{"formula": "bare monoclinic ZrO2(-111)", "case": "surface Zr atom (bonded to 6 O, and to C of the adsorbate; 0.9 Å below the adsorbate-free surface's top heavy atom) beside intact adsorbed AlMe2Cl, coverage 0.75 per nm²", "xc": "HSE06 ΔSCF on r2SCAN+rVV10 geometries", "remark": "its lab check passed, but had no case like this; less sure for a transition metal in a compound", "core-level Zr 3d5/2 binding-energy shift (relative to the substrate's own line) [eV]": 0.18}